DFT results

formula  symmetry  case  method  remark  result
NbW₂SnS₈  P3m1  neutral V(S) (site 4 of 8), simulation box of 36 atoms  r2SCAN+rVV10  -  mean outward shift of the defect site's first shell of neighbours 0.204 Å; largest shift of a host atom 0.485 Å
In₉SnBi₂  P4/mmm  neutral In(Bi), simulation box of 24 atoms  DFT (r2SCAN)  -  mean outward shift of the defect site's first shell of neighbours -0.019 Å
Ta4WC2N3  Cm  neutral N vacancy (site 2 of 3), 30-atom cell  DFT (r2SCAN)  -  mean outward shift of the defect site's first shell of neighbours 0.022 Å; largest shift of a host atom 0.048 Å
Y₃Pd₁₂Ag  P4/mmm  neutral V(Y) (site 1 of 2), simulation box of 32 atoms  DFT (r2SCAN)  -  mean outward shift of the defect site's first shell of neighbours -0.084 Å; largest shift of a host atom 0.165 Å
ordered Mg₀.₂Cd₀.₈S₀.₆Se₀.₄  P1  neutral V(Se) (next to 3 Cd and 1 Mg), simulation box of 30 atoms  DFT (r2SCAN)  -  mean outward shift of the defect site's first shell of neighbours -0.322 Å; largest shift of a host atom 0.660 Å
PtPd2Ni5  Pmm2  neutral Pd-on-Pt antisite, 32-atom cell  DFT (r2SCAN)  -  mean outward shift of the defect site's first shell of neighbours 0.007 Å; largest shift of a host atom 0.046 Å
ordered Sn₁.₅Si₁.₅N₄  C2  neutral V(Sn) (site 2 of 2), simulation box of 28 atoms  hybrid DFT (HSE06)  -  mean outward shift of the defect site's first shell of neighbours -0.067 Å; largest shift of a host atom 0.206 Å
LuCoH₃  Cmcm  neutral V(Co), simulation box of 30 atoms  DFT (r2SCAN)  doubtful: a label or description may not fit the structure that was computed  mean outward shift of the defect site's first shell of neighbours 0.059 Å
ordered Hf₀.₅Ti₁.₅AlC  P3m1  neutral V(Ti) (site 1 of 3), simulation box of 32 atoms  DFT (r2SCAN)  -  mean outward shift of the defect site's first shell of neighbours 0.102 Å; largest shift of a host atom 0.103 Å
Y3Sc4AlN8  P2  neutral Y vacancy (site 2 of 3), 32-atom cell  DFT (r2SCAN)  -  mean outward shift of the defect site's first shell of neighbours 0.144 Å; largest shift of a host atom 0.204 Å
PtNi₆AgAl₈  Cmmm  neutral Ag(Ni) (site 3 of 3), simulation box of 32 atoms  DFT (r2SCAN)  -  mean outward shift of the defect site's first shell of neighbours 0.105 Å; largest shift of a host atom 0.266 Å
Hf2ZrC3  C2/m  neutral C vacancy (next to 3 Hf and 3 Zr), 24-atom cell  DFT (r2SCAN)  -  mean outward shift of the defect site's first shell of neighbours 0.073 Å; largest shift of a host atom 0.077 Å